Calculated properties

Q: What does HSE06-D3//r2SCAN+rVV10 give for CO(ads) on bare β-phase Si₃N₄(0001) (coverage 0.67 per nm², intact) (remark: not checked against measurements; the surface is metastable, as it has a lower form)?
A: The adsorption energy (negative if bound) is -1.98 eV.

Q: What does transition-state theory on r2SCAN+rVV10 give for the reaction H2(g) + F* → H* + HF(g) (exchange with a surface group; the two bonds swap partners) at a surface Si atom on Si(111) surface with F termination (1.15 nm² cell) (remark: not checked against measurements)?
A: The log10 of the rate of crossing the barrier in s⁻¹ (from the gas at 1 Torr, per free site, 400 °C) is -11.8, the log10 of the rate of crossing the barrier in s⁻¹ (from the gas at 1 Torr, per free site, 600 °C) is -8.1, the log10 of the rate of crossing the barrier in s⁻¹ (from the gas at 1 Torr, per free site, 800 °C) is -5.8 and the log10 of the rate of crossing the barrier in s⁻¹ (from the gas at 1 Torr, per free site, 1000 °C) is -4.1.

Task: estimate the HSE06-D3(BJ)//r2SCAN+rVV10 result for the etch step (*O)2SiF2 + H2O(g) + H2O(g) → (*O)SiF2(OH) + *OH + H2O(g) (H2O breaking the Si-O back bond, with a second H2O as the proton's relay; once the site has reacted with 1 HF) on amorphous SiO₂ with a surface OH density of 4.1 nm⁻² (at the Si that starts bonded to F at 1.57, F at 1.58, O at 1.60 and O at 1.61 Å, whose 1.61 Å bond breaks, 1.45 nm² cell) (remark: one patch of a glass that a learned potential made; one site of one small amorphous model; the surface is metastable, as it has a lower form).
Answer: calculated gap of the thin slab with its surface states (before the step) 7.42 eV, highest occupied level of the slab (before the step, relative to vacuum) -8.96 eV, lowest unoccupied level of the slab (before the step, relative to vacuum) -1.54 eV and calculated gap of the thin slab with its surface states (at the transition state) 7.27 eV

Q: What does rev-vdW-DF2//r2SCAN+rVV10 give for the reaction CH3* + H* → CH4(g) (recombinative desorption) at the two atoms of one dimer (Ga-CH3 and P-H) on otherwise clean GaP(001)-2×4 with mixed dimers (2.36 nm² cell) (remark: r2SCAN+rVV10 missed its lab check on barriers; a higher saddle may lie on the way; the surface rearranged as it relaxed)?
A: The activation barrier is 1.57 eV and the reverse barrier (from the adsorbed products) is 1.61 eV.

Q: What does ωB97M-V/C-PCM//B3LYP-D4 give for Si–N bond rupture upon NH₃ attack on the silicon nitride model compound Si(NH₂)₃-N(SiH₃)₂ in aqueous media (3 further explicit waters, etchant at 1 mol/L, associative path) (remark: this method missed its lab check; in ωB97M-V/SMD it lies below a neighboring minimum, so is no barrier from that side)?
A: The Gibbs energy of the second transition state relative to the separated reactants (Si-N forms, 25 °C) is 74.6 kJ/mol.

Q: What does r2SCAN ΔSCF on r2SCAN+rVV10 geometries give for a surface Al atom (bonded to F and 3 O, and to N of the adsorbate; 1.6 Å below the adsorbate-free surface's top heavy atom) beside intact adsorbed SiH(NMe2)3 on F/a-Al₂O₃ at 7.2 F atoms nm⁻² (coverage 0.90 per nm²) (remark: its lab check passed, but had no case like this; one small patch, and a learned potential made the glass; the surface is metastable, as it has a lower form; its calibration, in a metal, may not carry over)?
A: The core-level Al 2p3/2 binding energy (from the vacuum level of the adsorbate-free surface, calibrated to one measured line) is 81.56 eV.

Q: What does rev-vdW-DF2//r2SCAN+rVV10 give for the AlCl₃/monoclinic ZrO₂(001) adsorption system, bare surface (coverage 0.93 per nm², reacted: split into AlCl2 (on O and Zr) and Cl (on Zr), 1 Al-Cl bond opened) (remark: not checked against measurements; counts from the monomer, though the vapour can be largely dimers; the surface is metastable, as it has a lower form; other products may be lower)?
A: The reactive adsorption energy from the gas (negative if exothermic) is -4.37 eV.

Task: estimate the DFT-PBEsol result for MgO in the rock-salt structure with Ba occupying 2 of the 16 Mg sites in the cell (one quasi-random cell, stress-free, space group Fmm2, pseudocubic axes a ≤ b ≤ c) (remark: not checked against measurements; the rock-salt cell is partly reconstructed).
Answer: lattice constant a 4.167 Å, lattice constant b 4.621 Å, lattice constant c 4.621 Å, volume per formula unit 22.23 Å³ and largest deviation of a cell angle from 90° 2.1 degrees